Relaxed structures from a DFT study of AlI3 adsorbed on Al-terminated NiAl(100)

They can include metastable forms and reference structures, such as a clean host or a free molecule. Learned potentials proposed many of the starting structures, and made any amorphous part.

A slab (Al49I3Ni36), relaxed in rev-vdW-DF2 with the first 48 atoms held:
88
Lattice="10.3862 0 0 -3.9947 9.5872 0 0 0 27.5" pbc="T T F"
Al 1.997 0.4 6
Al 5.992 1.198 6
Al -0.399 1.997 6
Al 3.595 2.796 6
Al 7.59 3.595 6
Al 1.198 4.394 6
Al 5.193 5.193 6
Al -1.198 5.992 6
Al 2.796 6.791 6
Al 6.791 7.59 6
Al 0.399 8.389 6
Al 4.394 9.188 6
Ni 0 0 7.44
Ni 3.995 0.799 7.44
Ni 7.989 1.598 7.44
Ni 1.598 2.397 7.44
Ni 5.593 3.196 7.44
Ni -0.799 3.995 7.44
Ni 3.196 4.794 7.44
Ni 7.19 5.593 7.44
Ni 0.799 6.392 7.44
Ni 4.794 7.19 7.44
Ni -1.598 7.989 7.44
Ni 2.397 8.788 7.44
Al 1.997 0.4 8.881
Al 5.992 1.198 8.881
Al -0.399 1.997 8.881
Al 3.595 2.796 8.881
Al 7.59 3.595 8.881
Al 1.198 4.394 8.881
Al 5.193 5.193 8.881
Al -1.198 5.992 8.881
Al 2.796 6.791 8.881
Al 6.791 7.59 8.881
Al 0.399 8.389 8.881
Al 4.394 9.188 8.881
Ni 0 0 10.321
Ni 3.995 0.799 10.321
Ni 7.989 1.598 10.321
Ni 1.598 2.397 10.321
Ni 5.593 3.196 10.321
Ni -0.799 3.995 10.321
Ni 3.196 4.794 10.321
Ni 7.19 5.593 10.321
Ni 0.799 6.392 10.321
Ni 4.794 7.19 10.321
Ni -1.598 7.989 10.321
Ni 2.397 8.788 10.321
Al 5.978 1.177 11.75
Al 1.998 0.418 11.756
Al -0.391 2.012 11.763
Al 3.587 2.782 11.763
Al 7.605 3.617 11.75
Al 1.197 4.375 11.756
Al 5.203 5.207 11.763
Al -1.201 5.988 11.775
Al 2.813 6.799 11.756
Al 6.774 7.582 11.756
Al 0.402 8.392 11.775
Al 4.384 9.174 11.763
Ni 7.96 1.618 13.143
Ni 5.622 3.176 13.143
Ni 3.194 4.795 13.186
Ni 0.81 6.384 13.177
Ni -1.609 7.997 13.176
Ni -3.992 9.586 13.186
Ni 3.995 0.777 13.276
Ni -0.798 4.017 13.279
Ni 7.211 5.602 13.278
Ni 2.377 8.78 13.276
Ni 1.598 2.397 13.361
Ni 4.793 7.191 13.361
Al 1.995 0.37 14.598
Al 6.005 1.218 14.592
Al -0.462 1.986 14.581
Al 3.658 2.808 14.581
Al 7.577 3.575 14.593
Al 1.202 4.424 14.598
Al 5.206 5.131 14.581
Al 2.77 6.777 14.598
Al 6.817 7.604 14.598
Al 4.381 9.25 14.581
Al -1.199 5.991 14.715
Al 0.401 8.391 14.713
Al -0.398 7.195 16.906
I 2.175 5.47 17.037
I -2.979 8.903 17.037
I -0.383 7.215 19.458

A slab (Al49I3Ni36), relaxed in rev-vdW-DF2 with the first 48 atoms held:
88
Lattice="10.3862 0 0 -3.9947 9.5872 0 0 0 27.5" pbc="T T F"
Al 1.997 0.4 6
Al 5.992 1.198 6
Al -0.399 1.997 6
Al 3.595 2.796 6
Al 7.59 3.595 6
Al 1.198 4.394 6
Al 5.193 5.193 6
Al -1.198 5.992 6
Al 2.796 6.791 6
Al 6.791 7.59 6
Al 0.399 8.389 6
Al 4.394 9.188 6
Ni 0 0 7.44
Ni 3.995 0.799 7.44
Ni 7.989 1.598 7.44
Ni 1.598 2.397 7.44
Ni 5.593 3.196 7.44
Ni -0.799 3.995 7.44
Ni 3.196 4.794 7.44
Ni 7.19 5.593 7.44
Ni 0.799 6.392 7.44
Ni 4.794 7.19 7.44
Ni -1.598 7.989 7.44
Ni 2.397 8.788 7.44
Al 1.997 0.4 8.881
Al 5.992 1.198 8.881
Al -0.399 1.997 8.881
Al 3.595 2.796 8.881
Al 7.59 3.595 8.881
Al 1.198 4.394 8.881
Al 5.193 5.193 8.881
Al -1.198 5.992 8.881
Al 2.796 6.791 8.881
Al 6.791 7.59 8.881
Al 0.399 8.389 8.881
Al 4.394 9.188 8.881
Ni 0 0 10.321
Ni 3.995 0.799 10.321
Ni 7.989 1.598 10.321
Ni 1.598 2.397 10.321
Ni 5.593 3.196 10.321
Ni -0.799 3.995 10.321
Ni 3.196 4.794 10.321
Ni 7.19 5.593 10.321
Ni 0.799 6.392 10.321
Ni 4.794 7.19 10.321
Ni -1.598 7.989 10.321
Ni 2.397 8.788 10.321
Al 1.995 0.41 11.762
Al 5.985 1.189 11.762
Al -0.4 2.006 11.772
Al 3.593 2.79 11.782
Al 7.599 3.596 11.769
Al 1.187 4.388 11.771
Al 5.184 5.188 11.755
Al -1.199 6.006 11.779
Al 2.792 6.782 11.761
Al 6.8 7.594 11.754
Al 0.403 8.379 11.778
Al 4.408 9.193 11.756
Ni 7.967 1.581 13.224
Ni 5.604 3.191 13.214
Ni 7.164 5.594 13.213
Ni 4.806 7.191 13.179
Ni 2.442 8.779 13.22
Ni 0.025 -0.001 13.262
Ni 3.972 0.781 13.271
Ni 1.613 2.402 13.309
Ni -0.809 4.041 13.298
Ni 3.166 4.773 13.259
Ni 0.815 6.356 13.287
Ni -1.617 8.043 13.264
Al 5.989 1.179 14.605
Al -0.441 2.001 14.563
Al 7.567 3.597 14.616
Al 5.179 5.197 14.596
Al -1.241 6.049 14.616
Al 2.844 6.794 14.588
Al 6.764 7.566 14.595
Al 0.439 8.37 14.597
Al 4.42 9.179 14.61
Al 1.989 0.412 14.663
Al 3.665 2.803 14.661
Al 1.187 4.384 14.666
Al 3.322 2.737 17.166
I 1.977 0.318 17.391
I 1.155 4.458 17.394
I 4.811 3.03 19.176

A slab (Al49I3Ni36), relaxed in rev-vdW-DF2 with the first 48 atoms held:
88
Lattice="10.3862 0 0 -3.9947 9.5872 0 0 0 27.5" pbc="T T F"
Al 1.997 0.4 6
Al 5.992 1.198 6
Al -0.399 1.997 6
Al 3.595 2.796 6
Al 7.59 3.595 6
Al 1.198 4.394 6
Al 5.193 5.193 6
Al -1.198 5.992 6
Al 2.796 6.791 6
Al 6.791 7.59 6
Al 0.399 8.389 6
Al 4.394 9.188 6
Ni 0 0 7.44
Ni 3.995 0.799 7.44
Ni 7.989 1.598 7.44
Ni 1.598 2.397 7.44
Ni 5.593 3.196 7.44
Ni -0.799 3.995 7.44
Ni 3.196 4.794 7.44
Ni 7.19 5.593 7.44
Ni 0.799 6.392 7.44
Ni 4.794 7.19 7.44
Ni -1.598 7.989 7.44
Ni 2.397 8.788 7.44
Al 1.997 0.4 8.881
Al 5.992 1.198 8.881
Al -0.399 1.997 8.881
Al 3.595 2.796 8.881
Al 7.59 3.595 8.881
Al 1.198 4.394 8.881
Al 5.193 5.193 8.881
Al -1.198 5.992 8.881
Al 2.796 6.791 8.881
Al 6.791 7.59 8.881
Al 0.399 8.389 8.881
Al 4.394 9.188 8.881
Ni 0 0 10.321
Ni 3.995 0.799 10.321
Ni 7.989 1.598 10.321
Ni 1.598 2.397 10.321
Ni 5.593 3.196 10.321
Ni -0.799 3.995 10.321
Ni 3.196 4.794 10.321
Ni 7.19 5.593 10.321
Ni 0.799 6.392 10.321
Ni 4.794 7.19 10.321
Ni -1.598 7.989 10.321
Ni 2.397 8.788 10.321
Al 3.6 2.803 11.749
Al 1.988 0.386 11.76
Al 5.993 1.21 11.765
Al -0.404 2.006 11.763
Al 7.597 3.58 11.77
Al 1.209 4.399 11.765
Al 5.203 5.207 11.762
Al -1.205 5.984 11.753
Al 2.779 6.792 11.77
Al 6.787 7.585 11.776
Al 0.41 8.388 11.763
Al 4.39 9.179 11.753
Ni 3.983 0.806 13.187
Ni 1.609 2.389 13.187
Ni 10.345 0.015 13.253
Ni 7.999 1.537 13.25
Ni 5.569 3.24 13.255
Ni -0.767 4.03 13.275
Ni 3.246 4.788 13.255
Ni 7.223 5.549 13.285
Ni 0.739 6.378 13.25
Ni 4.74 7.203 13.286
Ni -1.568 7.957 13.252
Ni 2.417 8.831 13.275
Al 6.806 7.613 14.545
Al 1.99 0.388 14.594
Al 5.956 1.243 14.604
Al -0.368 2.021 14.591
Al 3.573 2.763 14.595
Al 7.612 3.523 14.573
Al 1.253 4.379 14.604
Al 5.213 5.223 14.635
Al 2.721 6.783 14.574
Al 0.409 8.428 14.591
Al -1.201 5.987 14.672
Al 4.39 9.184 14.673
Al 6.547 7.233 17.046
I 5.032 4.956 17.381
I -1.155 5.932 17.376
I 4.312 9.205 17.377

A slab (Al49I3Ni36), relaxed in rev-vdW-DF2 with the first 48 atoms held:
88
Lattice="10.3862 0 0 -3.9947 9.5872 0 0 0 27.5" pbc="T T F"
Al 1.997 0.4 6
Al 5.992 1.198 6
Al -0.399 1.997 6
Al 3.595 2.796 6
Al 7.59 3.595 6
Al 1.198 4.394 6
Al 5.193 5.193 6
Al -1.198 5.992 6
Al 2.796 6.791 6
Al 6.791 7.59 6
Al 0.399 8.389 6
Al 4.394 9.188 6
Ni 0 0 7.44
Ni 3.995 0.799 7.44
Ni 7.989 1.598 7.44
Ni 1.598 2.397 7.44
Ni 5.593 3.196 7.44
Ni -0.799 3.995 7.44
Ni 3.196 4.794 7.44
Ni 7.19 5.593 7.44
Ni 0.799 6.392 7.44
Ni 4.794 7.19 7.44
Ni -1.598 7.989 7.44
Ni 2.397 8.788 7.44
Al 1.997 0.4 8.881
Al 5.992 1.198 8.881
Al -0.399 1.997 8.881
Al 3.595 2.796 8.881
Al 7.59 3.595 8.881
Al 1.198 4.394 8.881
Al 5.193 5.193 8.881
Al -1.198 5.992 8.881
Al 2.796 6.791 8.881
Al 6.791 7.59 8.881
Al 0.399 8.389 8.881
Al 4.394 9.188 8.881
Ni 0 0 10.321
Ni 3.995 0.799 10.321
Ni 7.989 1.598 10.321
Ni 1.598 2.397 10.321
Ni 5.593 3.196 10.321
Ni -0.799 3.995 10.321
Ni 3.196 4.794 10.321
Ni 7.19 5.593 10.321
Ni 0.799 6.392 10.321
Ni 4.794 7.19 10.321
Ni -1.598 7.989 10.321
Ni 2.397 8.788 10.321
Al -0.391 2 11.738
Al 0.386 8.374 11.748
Al 2.005 0.392 11.762
Al 6.016 1.213 11.757
Al 3.62 2.785 11.77
Al 7.585 3.607 11.775
Al 1.199 4.406 11.759
Al 5.19 5.199 11.768
Al -1.237 5.998 11.771
Al 2.795 6.782 11.753
Al 6.782 7.591 11.785
Al 4.403 9.18 11.761
Ni 1.616 2.43 13.128
Ni 0.006 0.033 13.211
Ni 4.037 0.753 13.229
Ni 8.085 1.614 13.232
Ni -0.769 3.987 13.21
Ni 3.194 4.769 13.224
Ni 0.764 6.375 13.22
Ni 2.386 8.759 13.182
Ni 5.581 3.234 13.288
Ni 7.098 5.607 13.309
Ni 4.747 7.159 13.328
Ni -1.611 8.019 13.31
Al 6.058 1.204 14.538
Al 1.991 0.469 14.606
Al -0.315 2.028 14.619
Al 7.622 3.589 14.586
Al -1.242 5.966 14.572
Al 2.721 6.777 14.609
Al 6.771 7.646 14.614
Al 0.404 8.383 14.609
Al 4.391 9.201 14.575
Al 3.607 2.692 14.656
Al 1.188 4.397 14.715
Al 5.136 5.172 14.7
Al 2.505 3.544 16.817
I 1.523 7.796 17.024
I 4.829 5.183 17.379
I 1.749 2.654 19.05
